Simulation summary

## Ag2VO(P2O7) (P21/c), (011) surface, ending in half a plane of O over half a plane of O and Ag2O, from the bulk band edges
HSE06 results
EA: 3.74 eV

## C7H9Cl4Hg2NO(010) slab (P-1, triclinic), top layer H (out of CNH2), then H, C (out of 3 C), half a layer of C, H, H, CH, half a layer of C, 2 C (out of 3 C), H, CNH (out of CNH2) and O, from the bulk band edges
HSE06 results
EA: 1.67 eV

## MnSiO3(110) slab (C2/c, monoclinic), top layer O, then Mn, from the bulk band edges
HSE06 results
EA: 2.90 eV

## Mn(SeO3)2(001) slab (P21/c, monoclinic), top layer O, then Se, from the bulk band edges
HSE06 results
EA: 6.01 eV

## K2Zn2Si8O19 (C2), (001) surface, ending in half a plane of O over O and SiO, from the bulk band edges
HSE06 results
EA: 2.18 eV

## ReO3-type AlF3(110) slab, top layer half a layer of F, then AlF, from the bulk band edges
r2SCAN results
EA: 4.32 eV

## Ca4O(PO4)2(100) slab (P21, monoclinic), top layer Ca (out of CaO), then Ca, O (out of CaO), 2 O and O, from the bulk band edges
r2SCAN results
EA: -0.20 eV

## Sr2ZrTe4(011) slab (Pbam, orthorhombic), top layer Te, then Sr, from the bulk band edges
HSE06 results
EA: 3.75 eV

## Sr3Mn2O8(01-15) slab (R-3m, rhombohedral), top layer O, then 2 O, from the bulk band edges
r²SCAN+U results
EA: 3.71 eV

## 4H-Ge (P63/mmc), (0001) surface, ending in Ge over Ge, pattern: 2 of 2 that end so, from the bulk band edges
HSE06 results
EA: 4.26 eV
observed: Ge (Fd-3m): electron affinity = 4.13 eV (300 K)

## Cu2MgSiSeS3(001) slab (Cm, monoclinic), top layer half a layer of Cu, then 2 S, from the bulk band edges
HSE06 results
EA: 2.86 eV

## ZrGeO4(101) slab (I41/a, tetragonal), top layer ZrO, then O, from the bulk band edges
HSE06 results
EA: 1.77 eV

## Al4GeO8(71-1) slab (C2/m, monoclinic), top layer Al4GeO8, then Al4GeO8, from the bulk band edges
r2SCAN results
EA: 3.71 eV

## YScS3(100) slab (Pnma, orthorhombic), top layer 2 S, then Y, from the bulk band edges
HSE06 results
EA: 3.65 eV

## Li2MnSiO4 (Pmn21), (120) surface, ending in Li over MnO, O and LiO, from the bulk band edges
r²SCAN+U results
EA: 1.02 eV

## olivine-type Ca2SiSe4(100) slab, top layer Ca, then 2 Se, from the bulk band edges
r²SCAN+rVV10 results
EA: 3.72 eV

## BeAs2(001) slab (C2/c, monoclinic), top layer BeAs, then 2 As, from the bulk band edges
HSE06 results
EA: 3.84 eV

## Zn2Si2SbAs3(001) slab (C2, monoclinic), top layer half a layer of Sb, then Zn, from the bulk band edges
HSE06 results
EA: 3.45 eV

## NiRuF6(0001) slab (R-3, rhombohedral), top layer half a layer of Ni, then 3 F, from the bulk band edges
HSE06 results
EA: 7.45 eV

## BiGaTeO6(10-10) slab (P312, trigonal), top layer BiO2, then Te, from the bulk band edges
r2SCAN results
EA: 3.06 eV

## K2AgTaS4(011) slab (Fddd, orthorhombic), top layer K, then S, from the bulk band edges
HSE06 results
EA: 1.48 eV

## Cu2HgSiSeS3(010) slab (Cm, monoclinic), top layer Cu, then S, from the bulk band edges
HSE06 results
EA: 4.76 eV

## In7AlSb8(110) slab (F-43m, cubic), top layer In4Sb4, then In3AlSb4, from the bulk band edges
r²SCAN+rVV10 results
EA: 4.40 eV

## CaGe(PO4)2(20-1) slab (C2/c, monoclinic), top layer half a layer of CaO2, then 2 O, P, GeO2, P, 2 O, CaO2 and 2 O, from the bulk band edges
HSE06 results
EA: 2.74 eV